Q: What does DD-PBE0 on HSE06 geometries give for a Nb dopant on a Hf site adjacent to a La dopant on a Hf site in baddeleyite-type HfO2 (charge +1, spin 1/2, about C1 symmetry, nucleus: O with 1 O at 2.09 Å and 4 Hf at 2.20 to 2.50 Å, with the most spin)?
A: The isotropic ¹⁷O hyperfine coupling a is -71.3 MHz, the axial ¹⁷O hyperfine coupling b (A∥ = a + 2b) is -76.7 MHz, the quadrupole coupling eQVzz/h of ¹⁷O is -7.26 MHz and the net spin on the atom (in its Voronoi cell) is 0.470 electrons.

Q: What does HSE06 give for a Hf dopant on an Al site adjacent to a F dopant on an O site in corundum (Al2O3) (charge -1, spin 1/2, about C1 symmetry, nucleus: O with 3 Al at 1.82 to 1.99 Å and 1 Hf at 2.12 Å, 2.12 Å from the atom with the most spin)?
A: The isotropic ¹⁷O hyperfine coupling a is -11.3 MHz, the axial ¹⁷O hyperfine coupling b (A∥ = a + 2b) is -6.61 MHz, the quadrupole coupling eQVzz/h of ¹⁷O is 2.80 MHz, the field-gradient asymmetry η is 0.45, the net spin on the atom (in its Voronoi cell) is 0.054 electrons and the net s spin on the atom (in its PAW sphere) is 0.001 electrons.

Task: estimate the HSE06 result for a Ta dopant on a Hf site in ordered Hf0.5Zr0.5O2 (Pc) (polar orthorhombic phase, Hf and Zr in alternate (001) planes, charge -2, spin 1/2, about C1 symmetry, nucleus: O with 2 Hf at 2.13 to 2.26 Å and 2 Zr at 2.15 to 2.25 Å, 3.7 Å from the atom with the most spin) (remark: this charge is never the stable one).
Answer: isotropic ¹⁷O hyperfine coupling a -6.59 MHz, axial ¹⁷O hyperfine coupling b (A∥ = a + 2b) -1.44 MHz, quadrupole coupling eQVzz/h of ¹⁷O -1.46 MHz, field-gradient asymmetry η 0.22, net spin on the atom (in its Voronoi cell) 0.021 electrons and net s spin on the atom (in its PAW sphere) 0.001 electrons

Q: What does HSE06 give for a Hf dopant on a Zr site adjacent to a C dopant on an O site in baddeleyite (ZrO2) (charge -1, spin 1/2, on the O site with 4 Zr at a mean 2.21 Å, about C1 symmetry, nucleus: O with 4 Zr at 2.13 to 2.32 Å, 2.7 Å from the atom with the most spin) (remark: this charge is never the stable one)?
A: The isotropic ¹⁷O hyperfine coupling a is -16.9 MHz, the axial ¹⁷O hyperfine coupling b (A∥ = a + 2b) is -5.22 MHz, the quadrupole coupling eQVzz/h of ¹⁷O is -0.81 MHz, the field-gradient asymmetry η is 0.42, the net spin on the atom (in its Voronoi cell) is 0.035 electrons and the net s spin on the atom (in its PAW sphere) is 0.002 electrons.